First-principles data

Within HSE06, monoclinic Fe5Pd in P2/m is found to have a density of electronic states g(E) within roughly 0.4 eV on either side of the Fermi level of 0.449 states/eV per atom, a spin polarization P close to the Fermi level of -43.98 % and a maximum spin magnetic moment on a single atom of 3.314 μB.
A neutral Al-on-Cu antisite defect (site 2 of 4) in trigonal Ag2Cu2Al in P3m1 (40 atoms per supercell) was studied in PBEsol, where its density of electronic states g(E) within roughly 0.4 eV on either side of the Fermi level equals 0.270 states/eV per atom.
Within HISS, P substituting for Se (next to 3 Pt) in Pt3NiSe8 in R-3m (1 in 32) is found to have a density of electronic states g(E) within roughly 0.4 eV on either side of the Fermi level of 0.102 states/eV per atom.
Within HSEsol, tetragonal RuPt2NiAl4 in I4/mmm is found to have a density of electronic states g(E) within roughly 0.4 eV on either side of the Fermi level of 0.244 states/eV per atom.
Hf replacing Ta in rhombohedral Ta2Nb2CrC5 in R-3m (substitution level 1/8) was studied in r2SCAN, where its density of electronic states g(E) within roughly 0.4 eV on either side of the Fermi level equals 0.281 states/eV per atom, its spin polarization P close to the Fermi level equals 0.85 %, its net spin magnetization integrated over the cell equals 9.046 μB and its maximum spin magnetic moment on a single atom equals 2.292 μB.
AuCu in Pmma was studied in HSE06, where its density of electronic states g(E) within roughly 0.4 eV on either side of the Fermi level equals 0.216 states/eV per atom.
Within HSE06, a neutral Cu-site vacancy (site 4 of 5) in orthorhombic Pt4NiCu11 in Fmmm (32 atoms per supercell) is found to have a density of electronic states g(E) within roughly 0.4 eV on either side of the Fermi level of 0.348 states/eV per atom.
Al replacing Mg in rhombohedral BaMg2Au4Zn in R-3m (doped with 25% aluminum) was studied in WC, where its density of electronic states g(E) within roughly 0.4 eV on either side of the Fermi level equals 0.391 states/eV per atom.
Within r²SCAN+D3(BJ)-ATM+SOC, a neutral Pd-on-In antisite defect (site 3 of 3) in tetragonal PdIn6 in P4/mmm (28 atoms per supercell) is found to have a density of electronic states g(E) within roughly 0.4 eV on either side of the Fermi level of 0.402 states/eV per atom.
Within BLYP, Hg replacing Au in tetragonal PdAu2In in P4/mmm (substitution level 1/16) is found to have a density of electronic states g(E) within roughly 0.4 eV on either side of the Fermi level of 0.396 states/eV per atom.
A neutral N-site vacancy (next to 2 Ca, 3 Hf and 1 Sc) in orthorhombic CaScHf2N4 in Imma (32 atoms per supercell) was studied in PBEsol, where its density of electronic states g(E) within roughly 0.4 eV on either side of the Fermi level equals 0.188 states/eV per atom.
Within r2SCAN, a neutral Ru-site vacancy in trigonal Mo2CrRuN4 in P3m1 (32 atoms per supercell) is found to have a density of electronic states g(E) within roughly 0.4 eV on either side of the Fermi level of 0.487 states/eV per atom.
Within HSE06, cubic LuNi4Cd in F-43m is found to have a density of electronic states g(E) within roughly 0.4 eV on either side of the Fermi level of 0.453 states/eV per atom.
La4SeS3 in Pm-3m was studied in LDA, where its density of electronic states g(E) within roughly 0.4 eV on either side of the Fermi level equals 0.556 states/eV per atom.
Mo replacing Zr (14-fold site) in orthorhombic Zr5Si3 in Fmmm (substitution level 1/20) was studied in r²SCAN+SOC, where its density of electronic states g(E) within roughly 0.4 eV on either side of the Fermi level equals 0.847 states/eV per atom.
Cu5Zn4In in P4/mmm was studied in TM, where its density of electronic states g(E) within roughly 0.4 eV on either side of the Fermi level equals 0.223 states/eV per atom.
Within HSE06, orthorhombic Sc2SbBi in Pbcm is found to have a density of electronic states g(E) within roughly 0.4 eV on either side of the Fermi level of 0.152 states/eV per atom.
Within HSE06, Se substituting for As in InB3P2As2 in Amm2 (1 in 18) is found to have a density of electronic states g(E) within roughly 0.4 eV on either side of the Fermi level of 0.106 states/eV per atom.
Within rev-vdW-DF2, cubic K2HfTaO6 in Fm-3m is found to have a density of electronic states g(E) within roughly 0.4 eV on either side of the Fermi level of 0.452 states/eV per atom.
Within PBEsol, a neutral Ti vacancy (site 6 of 6) in Ti6PtNiSi8 in Pm (32-atom cell) is found to have a density of electronic states g(E) within roughly 0.4 eV on either side of the Fermi level of 0.587 states/eV per atom.
Within r²SCAN+SOC, tetragonal Sr2CaCu2 in P4/mbm is found to have a density of electronic states g(E) within roughly 0.4 eV on either side of the Fermi level of 0.624 states/eV per atom.
Within BEEF-vdW, a neutral Pd-site vacancy in orthorhombic PdCuSn4 in Fmmm (24 atoms per supercell) is found to have a density of electronic states g(E) within roughly 0.4 eV on either side of the Fermi level of 0.429 states/eV per atom.
Pb replacing Sn in rhombohedral AgSn2Sb in R-3m (substitution level 1/14) was studied in PBEsol, where its density of electronic states g(E) within roughly 0.4 eV on either side of the Fermi level equals 0.450 states/eV per atom.
A neutral La vacancy in La2Cu3MnGe4 in P-4m2 (30-atom cell) was studied in PBEsol, where its density of electronic states g(E) within roughly 0.4 eV on either side of the Fermi level equals 0.459 states/eV per atom, its spin polarization P close to the Fermi level equals 4.19 %, its net spin magnetization integrated over the cell equals 10.16 μB and its maximum spin magnetic moment on a single atom equals 3.271 μB.
Ga replacing Pt in alpha-diplatinum silicide (doped with 6.25% gallium) was studied in r²SCAN+SOC, where its density of electronic states g(E) within roughly 0.4 eV on either side of the Fermi level equals 0.341 states/eV per atom.
Within r²SCAN+rVV10, Bi replacing Ti in tetragonal K2TiNbO6 in P4mm (substitution level 1/4) is found to have a density of electronic states g(E) within roughly 0.4 eV on either side of the Fermi level of 0.335 states/eV per atom, a spin polarization P close to the Fermi level of -47.39 %, a net spin magnetization integrated over the cell of 2.913 μB and a maximum spin magnetic moment on a single atom of 0.378 μB.
A neutral Hg-site vacancy in trigonal HgBiAs in P3m1 (27 atoms per supercell) was studied in r²SCAN+SOC, where its density of electronic states g(E) within roughly 0.4 eV on either side of the Fermi level equals 0.253 states/eV per atom.
A neutral Hf-site vacancy (14-fold site) in tetragonal ordered HfPdCuIn0.5Ga0.5 in P-4m2 (32 atoms per supercell) was studied in LDA, where its density of electronic states g(E) within roughly 0.4 eV on either side of the Fermi level equals 0.450 states/eV per atom.
Within r2SCAN, TiCu2 in Cmcm is found to have a density of electronic states g(E) within roughly 0.4 eV on either side of the Fermi level of 0.544 states/eV per atom.
A neutral N-site vacancy in tetragonal CaPtN in P42/mmc (24 atoms per supercell) was studied in LDA, where its density of electronic states g(E) within roughly 0.4 eV on either side of the Fermi level equals 0.299 states/eV per atom.
Within optB86b-vdW, orthorhombic FeCo2Ge2 in Pmma is found to have a density of electronic states g(E) within roughly 0.4 eV on either side of the Fermi level of 0.884 states/eV per atom, a spin polarization P close to the Fermi level of -30.23 % and a maximum spin magnetic moment on a single atom of 2.115 μB.
Mn4GeS8 in R-3m was studied in r²SCAN+rVV10, where its density of electronic states g(E) within roughly 0.4 eV on either side of the Fermi level equals 0.319 states/eV per atom, its spin polarization P close to the Fermi level equals 82.30 % and its maximum spin magnetic moment on a single atom equals 4.130 μB.